Formula; Symmetry; Method; Result; experiment
SrMg11Ni; C2/m; r2SCAN; "colour CIELAB (L*) 91; colour CIELAB (a*) -1; colour CIELAB (b*) 0.00; colour CIELAB (C*) 1"; -
Mg2Ru2As; P4/mbm; r2SCAN; energy of formation -0.30 eV per atom; -
C25H24AgN8O3P; P1; r²SCAN+rVV10; "energy above hull 346 meV/atom; cohesive energy 4.89 eV/atom; density 1.63 g/cm³"; -
Sn2Pd9Ba3; Immm, #71; r2SCAN; "unscreened plasma energy of free electrons 2.93 eV; least unscreened plasma energy over polarisations 1.39 eV; plasmonic quality −ε1/ε2 at 633 nm 0.09; sunlight absorbed by an opaque piece 45 %; daylight through a 10 nm film 33 %; width of hyperbolic range 0.00 eV"; -
Na2GeTeS4; I-4, #82; r2SCAN; "band centre from the valence band top (filled shells, Te 5p) -2.63 eV; electrons per atom (filled shells, S 3p) 4.7; band centre from the valence band top (filled shells, S 3p) -2.32 eV"; -
Pt6PdIr; P4/mmm, #123; r2SCAN; states at the Fermi level 1.42 per eV per atom; -
In4Te3; Pnnm, #58; r²SCAN with spin–orbit coupling; "valence spin splitting 0.00 meV; valence spin splitting coefficient α 0.00 eV Å; conduction spin splitting 0.00 meV; conduction spin splitting coefficient α 0.00 eV Å"; -
anatase-type ZrO2; -; r2SCAN; "energy above hull 48 meV/atom; cohesive energy 7.48 eV/atom; density 4.75 g/cm³"; "ZrO2 (P21/c): cohesive energy 7.59 eV per atom (atomization enthalpy at 298 K, from measured heats, thermochemical cycle); ZrO2 (monoclinic, P21/c): density 5.65 g/cm³"